{"formula": "AgCsHgSe2", "sg": "I-4m2", "xc": "HSE06", "atomic volume [A^3/atom]": 29.9}
{"formula": "LiRbS2Zn", "sg": "C2/c", "xc": "DD-r2SCANH+SOC", "theoretical band-gap energy [eV]": 4.83}
{"formula": "BeCu2GeTe2Se2", "sg": "C2", "xc": "PET-OMat-S (machine-learned potential)", "compression modulus [GPa]": 56}
{"formula": "AlMgYZn2", "sg": "I-4m2", "case": "fixed MgYZn2In cell", "xc": "HSE06", "theoretical band-gap energy [eV]": 0.00}
{"formula": "Cu2MgTiS2Se2", "sg": "Fmm2", "xc": "PET-OMat-S+D3(BJ) (machine-learned potential)", "remark": "without LO-TO splitting", "ω_max(Γ) [cm⁻¹]": 412}
{"formula": "Cs2Rb2K3NaS4", "sg": "Fmm2", "xc": "LDA", "theoretical band-gap energy [eV]": 2.24}
{"formula": "Mg3P2", "sg": "P-3m1", "xc": "PBEsol", "Debye characteristic temperature from elastic data [K]": 447.2}
{"formula": "Au2InO6Sc", "sg": "P2/m", "xc": "PBEsol", "enthalpy of formation [eV/atom]": -1.35}
{"formula": "AsGaIn3P3", "sg": "Amm2", "xc": "r2SCAN", "cell parameter a [angstrom]": 4.136, "b [angstrom]": 8.256, "cell length c [angstrom]": 11.70, "mass per unit volume [g/cm^3]": 4.836, "mean nearest-neighbour distance [angstrom]": 2.472}
{"formula": "C2RhY", "sg": "Amm2", "case": "ε_[010] = +2%, uniaxial", "xc": "HSE06", "softest optical mode frequency at q = 0 (negative if unstable) [cm⁻¹]": 148.4}
{"formula": "LaIrH6", "sg": "R-3m", "case": "-1.2% biaxial strain in the (11-20) plane", "xc": "r2SCAN+D3(BJ)", "remark": "without LO-TO splitting", "ω_max(Γ) [cm⁻¹]": 2173}
{"formula": "SrPbHf2S2O4", "sg": "Cm", "xc": "PBEsol", "enthalpy of formation [eV/atom]": -2.46}
{"formula": "CuV5", "sg": "Cmmm", "xc": "WC", "electronic density of states near the Fermi level (within about 0.2 eV) [states/eV per atom]": 1.194}
{"formula": "Rh7Ga", "sg": "Fm-3m", "xc": "LDA", "remark": "doubtful: it includes the strain energy of another functional's geometry", "enthalpy of formation [eV/atom]": -0.15}
{"formula": "CaO6Rh2", "sg": "P-31m", "xc": "LDA", "remark": "doubtful: it includes the strain energy of another functional's geometry", "enthalpy of formation [eV/atom]": -1.55}
{"formula": "α-SnS", "sg": "Pnma", "case": "-0.75% uniaxial strain along [010]", "xc": "PBEsol", "softest optical mode frequency at q = 0 (negative if unstable) [cm⁻¹]": 38.18}
{"formula": "CNTaW", "sg": "Pmm2", "xc": "LDA", "enthalpy of formation [eV/atom]": -0.88}
{"formula": "PbS2Sn", "sg": "P-3m1", "xc": "r2SCAN+rVV10", "atomic volume [A^3/atom]": 25.6}
{"formula": "AgAl4RhY2", "sg": "Amm2", "xc": "PBEsol", "electrical resistivity at 300 K [μΩ-cm]": 37.4}
{"formula": "C2CdGaV4", "sg": "P-6m2", "xc": "PBEsol", "electronic density of states near the Fermi level (within about 0.2 eV) [states/eV per atom]": 0.479, "G_Hill [GPa]": 115.7, "isotropic Young's modulus in the Voigt–Reuss–Hill (VRH) scheme [GPa]": 284.2, "elastic constant C11 [GPa]": 348.7, "elastic constant C12 [GPa]": 83.90, "elastic constant C13 [GPa]": 103.3}
{"formula": "BaNi3", "sg": "R-3m", "case": "ε_[0001] = +1%, uniaxial", "xc": "OFR2", "electronic density of states near the Fermi level (within about 0.2 eV) [states/eV per atom]": 0.886, "average electron speed at the Fermi level [10⁵ m/s]": 2.895, "strain energy Es [meV atom⁻¹]": 0.543, "σ_uniaxial (tensile > 0) [GPa]": 1.250}
{"formula": "Al4PAs3", "sg": "R3m", "case": "+1% biaxial strain in the (0001) plane", "xc": "MS-PBEl", "strain energy Es [meV atom⁻¹]": 2.377, "mean biaxial stress (tension positive) [GPa]": 1.677}
{"formula": "Cs2GaSe6Tl", "sg": "Cm", "xc": "PET-OMat-S (machine-learned potential)", "compression modulus [GPa]": 13}
{"formula": "Cd2HgMgSe4", "sg": "I-42m", "case": "(001) in-plane biaxial strain of +2.4%", "xc": "HSE06", "theoretical band-gap energy [eV]": 1.41}
{"formula": "AgAlO2", "sg": "P63/mmc", "case": "+0.75% biaxial strain in the (11-20) plane", "xc": "PBEsol", "strain energy Es [meV atom⁻¹]": 1.620, "mean biaxial stress (tension positive) [GPa]": 3.115}
{"formula": "BaSn3Te4", "sg": "Pm-3m", "xc": "HSE06", "remark": "doubtful: it includes the strain energy of another functional's geometry", "mixing energy relative to SnTe and BaTe in the Fm-3m structure [meV atom⁻¹]": 97.54}
{"formula": "Sc3ZnAl2", "sg": "P4/mmm", "case": "+3% biaxial strain in the (110) plane, other dimensions held", "xc": "HSEsol", "theoretical band-gap energy [eV]": 0.00}
{"formula": "O2RbSc", "sg": "I-42d", "case": "fixed RbAlO2 cell", "xc": "GW (G0W0@HSE06)", "theoretical band-gap energy [eV]": 6.62}
{"formula": "As3Ca4Cs", "sg": "P4/mmm", "xc": "LDA", "remark": "doubtful: it includes the strain energy of another functional's geometry", "enthalpy of formation [eV/atom]": -0.94}
{"formula": "Al3AuZr2", "sg": "R-3m", "xc": "r2SCAN", "enthalpy of formation [eV/atom]": -0.69}
{"formula": "Ti2TaNbCu8", "sg": "C2/m", "xc": "PBEsol", "remark": "doubtful: it relaxed to a cell whose proportions differ from the given one's by over 8%", "theoretical band-gap energy [eV]": 0.00}
{"formula": "I2NaTl", "sg": "R3m", "xc": "PET-MAD-S 1.6 (machine-learned potential)", "compression modulus [GPa]": 15}